compound  symmetry  functional  result
Ga₃NiRh₂Zr₃  P6̄2m, hexagonal  r²SCAN  size of the Ni NMR quadrupolar coupling C_Q 12.6 MHz; highest Ni NQR frequency 6.30 MHz; Rh-site V_zz 17.0 ×10²¹ V/m²; EFG asymmetry parameter η at the Rh site 0.00; Ga-site V_zz -3.57 ×10²¹ V/m²; EFG asymmetry parameter η at the Ga site 0.76
RbLi2AcI6  R-3  r²SCAN+rVV10  V/N 44.9 Å³ per atom